Q: What does rev-vdW-DF2 give for substitutional In on the Se site in freestanding InSe monolayer (remark: the same atoms are lower as another defect; such values missed their lab check)?
A: The (+2/+1) thermodynamic transition level above the valence band edge is -0.33 eV, the (+2/+1) thermodynamic transition level below the conduction band edge is 1.79 eV, the (+2/+1) charge transition level relative to the vacuum level is -6.49 eV, the (+1/0) thermodynamic transition level above the valence band edge is 0.03 eV, the (+1/0) thermodynamic transition level below the conduction band edge is 1.44 eV and the (+1/0) charge transition level relative to the vacuum level is -6.13 eV.

Q: What does DFT (r2SCAN) give for the (2 1 1) surface plane of niobium carbide [Fm-3m] (15.6 Å slab, relaxed in the 1×1 cell, a cut that shares one atomic plane's atoms between the two sides, with C outermost on one side and Nb on the other, on the side cut with Nb outermost, for the C atom 1.59 Å below the outermost atom) (remark: may depend on the slab's thickness; r2SCAN probably overstates the clean faces' magnetism)?
A: The atomic displacement along the outward surface normal from the bulk-truncated position is 0.04 angstrom, the lateral displacement relative to the bulk-terminated position is 0.04 angstrom, the net Bader charge is -1.87 e and the shortest C-Nb interatomic distance is 2.109 angstrom.

Q: What does HSE06 on r²SCAN geometries give for C on B's site at the intrinsic stacking fault on (111) in BN [F-43m] (charge +1) (remark: not checked against measurements)?
A: The dopant segregation energy at the site closest to the fault plane, taken from the side of the polar fault with the lower dopant energy, negative values meaning segregation is favored is 0.055 eV and the dopant segregation energy at the most favorable site near the fault, taken from the side of the polar fault with the lower dopant energy, negative values meaning segregation is favored is -0.028 eV.

Task: estimate the rev-vdW-DF2 result for layer of N adatoms on the (110) surface of CoSi2 with mixed Co-Si termination (simulation cell of 1.21 nm² in the surface plane) (remark: the surface itself rearranges; may be far too high, as forms that rebuild the surface were set aside).
Answer: work function Φ at 14.0 nm⁻² 5.62 eV, q_Bader per adsorbate (average, 14.0 nm⁻²) -2.01 e, work function Φ at 14.8 nm⁻² 5.55 eV and q_Bader per adsorbate (average, 14.8 nm⁻²) -1.99 e

Q: What does HISS give for a substitutional Ag impurity at the Ga site in monoclinic gallium oxide (on Ga bonded to 6 O at 2.00 Å on average, magnetization 1 μB per cell at charge +1 and 2 μB per cell at charge 0) (remark: the host also self-traps holes; such barriers missed their lab check, and real ones can be far lower)?
A: The non-radiative hole-capture barrier by Marcus theory, starting from charge state 0 is 0.02 eV.

Task: estimate the LC-ωPBE-D3(BJ)/SMD//B3LYP-D4 result for the aqueous cleavage of the Si-N bond of Si(NH2)2F-NHSiH3 (a cluster model of silicon nitride) by water (helped by ethylenediamine) (3 further explicit waters, etchant at 1 mol/L, associative path) (remark: this method missed its lab check; in ωB97M-V/SMD it lies below a neighboring minimum, so is no barrier from that side).
Answer: ΔG‡ of TS4 (Si–N bond scission) measured from the separated reactants at 25 °C 18.0 kJ/mol

Q: What does hybrid DFT (HSE06) give for the N dopant at the O site of amorphous Ga-Zn-O with cation ratio Ga:Zn = 1:5 (n-type limit (EF at the CBM), ½N2 and ½O2 reservoirs, O site with pre-defect bonds to Zn of 1.93, 1.95, 1.95 and 2.02 Å) (remark: a learned potential made the glass; not checked against measurements, and a related check on crystals missed; a single hole may be bound too weakly; one site in one model)?
A: The formation energy in charge state 0 is 4.74 eV.

Task: estimate the DFT (r2SCAN) result for substitutional Ca in carbon [Fd-3m] (net charge: -1, unpaired electrons: 1).
Answer: off-centre shift of calcium relative to the lattice site 0.32 angstrom

Task: estimate the PW6B95-D3(BJ)//ωB97X-D3(BJ) result for the gas-phase silylation CrO2Cl2 + Si2H6 → CrO2(SiH3)Cl + SiH3Cl (remark: not checked against measurements).
Answer: activation enthalpy at 298 K relative to the separated reactants on the singlet surface 126.3 kJ/mol

Task: estimate the LAK on r²SCAN geometries result for an O atom (neighbours Ga at 1.87 Å (which has 5 O), In at 2.08 Å (6 O), In at 2.14 Å (5 O); 2.56 Å from the defect) at an O vacancy (charge 0; the missing O was bonded to 3 In and 1 Zn; nearest metals In at 1.7 Å, In at 2.1 Å, Zn at 2.3 Å, In at 2.4 Å and Zn at 3.3 Å) in a-InGaZnO (In:Ga:Zn = 4:1:1) (remark: such values missed their lab check; a learned potential made the glass; it may ionize in a larger cell).
Answer: ¹⁷O QCC (C_Q) 4.46 MHz and EFG tensor asymmetry 0.82

Task: estimate the LAK on r²SCAN geometries result for an O atom (bonded to 1 In, 1 Ga and 1 Zn; 3.86 Å from the defect) at interstitial H (charge -1; as a hydroxyl; nearest metals Ga at 2.3 Å, Zn at 2.4 Å, In at 2.6 Å, Zn at 2.9 Å and In at 3.0 Å) in InGaZnO4 in a low-density amorphous state at 4.75 g/cm³ (remark: such values missed their lab check; a learned potential made the glass; metals trap two of the electrons, and in HSE06 such forms are almost never as stable as charge +1).
Answer: ¹⁷O QCC (C_Q) 4.40 MHz

Task: estimate the hybrid DFT (HSE06) result for interstitial H in zinc-blende AlAs [F-43m] (in its lowest form at each charge) (remark: not checked against measurements).
Answer: V_rel (q = +1, EF = VBM) 10.6 Å3, relaxation volume for q = +1, EF at the CBM 7.3 Å3, ∂E^f/∂ε_biax, (001) plane, tensile ε > 0, q = +1, EF = VBM -53 meV/%, minimum ∂E_form/∂ε over orientations, uniaxial tension along [110] with lateral relaxation, charge state +1, Fermi level at Ev -37 meV/% and upper limit over orientations of the formation energy vs. tensile strain slope, uniaxial stress along [110], charge +1, Fermi energy at the valence band edge -15 meV/%

Task: estimate the optB88-vdW//rev-vdW-DF2 result for NH2 on the (111) surface of rhodium precovered with 3.0 CH2CHCH2 species per nm² (simulation cell of 1.01 nm² in the surface plane) (remark: the same calculation in rev-vdW-DF2 missed its lab check on clean surfaces).
Answer: energy of formation from NH3(g) and H2(g) -0.27 eV and adsorption energy difference from the bare surface (positive if weaker) 0.21 eV

Task: estimate the rev-vdW-DF2 result for the band of the antisymmetric deformation of CH3 bonded to N (the higher in wavenumber of 2 such; 3 modes per cell) at the reacting site after the step O-Hf(C5H5)(NMe2)2* → O-HfH(C5H5)(NMe2)* + MeN=CH2 (earlier: HfCp(NMe2)3 binds at O-H and loses NMe2 as HNMe2) on OH-terminated α-cristobalite SiO2(101) with 4.9 single Si-OH groups per nm² (lateral cell size 1.6 nm²) (remark: such values missed their lab check in r2SCAN+rVV10; the product may have lower forms).
Answer: harmonic vibrational frequency (intensity-weighted average) 1444 cm^-1

Task: estimate the PBE0-D3(BJ)//ωB97X-D3(BJ) result for the gas-phase dissociation B(CF3)Cl2 → BCl2 + CF3 (remark: not checked against measurements).
Answer: dissociation energy at 0 K 4.08 eV

Task: estimate the rev-vdW-DF2 result for HCO adsorbed on Ru(0001) precovered with 9.8 CO per nm² (1.02 nm² cell) (remark: this method missed its lab check on clean surfaces; an adsorbed state may be short-lived).
Answer: adsorption energy difference from the bare surface (positive if weaker) 0.17 eV